First-principles data

We ran vdW-DF-cx on HfPtS4 (space group P2/m) and found that its calculated band gap is 0.60 eV. We ran DFT (LDA) on LiZnPTe4 (space group I-4) and found that its calculated minimum direct band gap is 1.030 eV.